In5AlN3As3 (P3m1) was studied in HSE06, where its calculated band gap equals 0.00 eV.

Within r2SCAN, ordered SrS₀.₂Se₀.₈ (I4/mmm, no. 139) (at 3 GPa) (remark: without LO-TO splitting) is found to have a top optical phonon of 249 cm⁻¹.

D019 Ti₃In was studied in AM05, where its energy of formation equals -0.17 eV per atom.

Within PBEsol, Zr3Co (Cmcm) (remark: without LO-TO splitting) is found to have a top optical phonon of 220 cm⁻¹.

NaCaP (F4̄3m, no. 216) was studied in PBEsol, where its static permittivity equals 10.2.

CsHO (Cmc21) (+3% biaxial strain in the (001) plane) was studied in MACE-MPA-0 (machine-learned potential) (remark: without LO-TO splitting), where its top optical phonon equals 3618 cm⁻¹.

Within LDA (VWN), LuTaN₂ (P6₃/mmc, no. 194) is found to have a density of states within about 0.2 eV of the Fermi level of 0.020 states/eV per atom.

Mg₂ZnO₃ (P3m1, no. 156) (at 6 GPa) was studied in HSE06+BSE, where its refractive index at 589 nm with excitons equals 1.860.

TiZrBi (I4/mmm, no. 139) was studied in HSE06, where its volume equals 22.0 Å³ per atom.

calcium disulfide (I4/mcm, no. 140) was studied in LDA, where its volume equals 19.5 Å³ per atom.

Within PBEsol+D3(BJ), SrLu₂S₄ (Fd3̄m, no. 227) is found to have a calculated smallest direct gap of 2.555 eV.

InRhPdZn (F4̄3m, no. 216) was studied in PBEsol, where its bulk modulus equals 169 GPa.

BaAg₂Br₈ (I422, no. 97) (+1% uniaxial deformation along [110]) was studied in PBEsol, where its mean transverse strain equals -0.289 %.

Within DD-RSH-CAM, ordered WSe₀.₂₅Te₁.₇₅ (Cm, no. 8) is found to have a calculated band gap of 1.13 eV.

Within MACE-MPA-0 (machine-learned potential), CsAsS₂ (R3̄m, no. 166) is found to have a volume of 27.0 Å³ per atom.

Within HSE06, Sc₂Te (I4/mmm, no. 139) (ε_biax = +3% in the (001) plane, all other strains zero) is found to have a calculated band gap of 0.00 eV.

Within PBEsol, Tl₂SnZn₂Te₄ (C2/m, no. 12) is found to have a lowest optical phonon at the zone centre (negative if imaginary) of 31.24 cm⁻¹.

Cd₂Fe₃Si (R3̄m, no. 166) ((0001)-plane biaxial strain: +1.6%) was studied in SevenNet-0 (machine-learned potential), where its volume equals 14.8 Å³ per atom.

Within PBEsol, Pb3SnS2Se2 (Cmmm) is found to have an energy of formation of -0.52 eV per atom.

B₃AlN₄ (Cm, no. 8) was studied in HSE06, where its mean distance from the B site to its 3 nearest neighbours equals 1.614 Å.

Within PBEsol, ThSi2-type YSi2 (I41/amd) (+3% uniaxial strain along [100]) is found to have a lowest optical phonon at the zone centre (negative if imaginary) of 95.06 cm⁻¹.

Within optPBE-vdW, Ta₂NbOs₃Rh₆ (C2/m, no. 12) is found to have a density of states within about 0.4 eV of the Fermi level of 0.743 states/eV per atom and an energy of mixing from TaOsRh2 and NbOsRh2 in the P4/mmm structure of -0.056 meV/atom.

Within r2SCAN-L, ZnInGa (P4/nmm, no. 129) is found to have a volume of 19.9 Å³ per atom.

Within r2SCAN+D4, Ba₄Tl₃InP₄ (Cm, no. 8) (remark: doubtful: it includes the strain energy of another functional's geometry) is found to have an energy of formation of -0.82 eV per atom.